First-principles data

Calculations on Cs$_{2}$CdVBr$_{6}$ (space group Fm$\bar{3}$m, No. 225) with r2SCAN+U+rVV10, averaged at 300 K yield a ⟨m$_{h}$*⟩ of 4.41 m_e. Calculations on LiAlP2Se6 (space group P312) with r2SCAN, averaged at 300 K yield a ⟨m$_{h}$*⟩ of 1.35 m_e. Calculations on CdSnTeO$_{6}$ (space group P312, No. 149) with a calculation of effective masses (r2SCAN on HSE06's structure, without spin-orbit coupling) yield a ⟨m$_{h}$*⟩ of 1.99 m_e, a conduction-band density of states effective mass of 0.19 m_e, a smallest principal value of the conduction-band effective mass tensor of 0.19 m_e, an electron effective mass in the heaviest direction of 0.21 m_e, a hole density-of-states effective mass of 3.42 m_e and a smallest principal effective mass of holes of 1.47 m_e. With r2SCAN+D4, averaged at 300 K, we obtain for silver bismuth tetraiodide (AgBiI$_{4}$) (space group P2/m, No. 10) a ⟨m$_{h}$*⟩ of 1.46 m_e.